Computed values

In2TeSe (Cm) by HSE06 hybrid DFT => computed minimum vertical gap between the valence and conduction bands 1.01 eV
AlFeLi2Mn4O8 (No. 9) by r2SCAN+U => ΔHf -2.21 eV per atom
LaSc3O6 (P63/m) by r2SCAN meta-GGA => computed minimum vertical gap between the valence and conduction bands 3.88 eV
LaMnSbTe (No. 129), (100) surface by r2SCAN+rVV10 => workfunction 4.00 eV
AgBa2O5Ta (No. 63) by r2SCAN meta-GGA => ΔHf -2.69 eV per atom
FeScSb2O6 (P-1) by r2SCAN+U+rVV10 => D_calc 5.20 g/cm3, energy above the convex hull of competing phases 45 meV per atom
CFe2Ga (No. 194) by r2SCAN meta-GGA => D_calc 7.61 g/cm3, energy of cohesion 4.83 eV per atom, D(EF) 0.375 per eV per atom
C20H18O2N4 (P-1) by HSE06+D3 => computed minimum vertical gap between the valence and conduction bands 1.33 eV, D_calc 1.33 g/cm3, energy above the convex hull of competing phases 389 meV per atom
cesium acetylide (No. 189) by r2SCAN meta-GGA => total magnetic moment per atom 0.00 μB per atom
C4Co3LiY4 (No. 69) by r2SCAN meta-GGA => D_calc 5.19 g/cm3, energy above the convex hull of competing phases 53 meV per atom, energy of cohesion 5.53 eV per atom, D(EF) 0.27 per eV per atom
h-scandium nitride (No. 194) by r2SCAN meta-GGA => ΔHf -2.06 eV per atom [observed: ScN (Fm-3m): formation enthalpy -75 kcal/mol, or -1.63 eV/atom (298 K)]
Si3V2Zn (No. 2) by r2SCAN meta-GGA => ΔHf -0.32 eV per atom
Ga3Si2Ti (No. 182) by r2SCAN meta-GGA => average volume per atom 15.3 Å³/atom
calcium fluoride (No. 136) by diffusion Monte Carlo on cohesion (with LDA's fixed nodes, against r2SCAN) => diffusion Monte Carlo correction to the cohesive energy -0.06 eV per atom
GeTi2 (No. 194) by r2SCAN meta-GGA => average volume per atom 15.6 Å³/atom
CCl6Ho (No. 10) by r2SCAN+rVV10 (remark: 4f moments left out) => total magnetic moment per atom 0.00 μB per atom